Simulation summary

compound & system & theory & remark & Bader atomic charge q(Hf) in the electronic ground state [e] & Q_Bader of Hf (final state, incl. core-hole charge) [e] & CLS_max − CLS_min for Hf 4f7/2 over like atoms (initial state) [eV] \\
\hline
surface-fluorinated (-111)-oriented monoclinic HfO2 (fluorine areal density 18.3 nm⁻²) & surface Hf atom (bonded to 4 F and 4 O; 2.3 Å below the adsorbate-free surface's top heavy atom; one of 4 alike) beside intact adsorbed NMe3, adsorbed at an areal density of 0.76/nm² & r²SCAN on r²SCAN+rVV10 geometries & the surface is metastable, as it has a lower form; a bond of the surface opens & 2.73 & 2.92 & 0.24 \\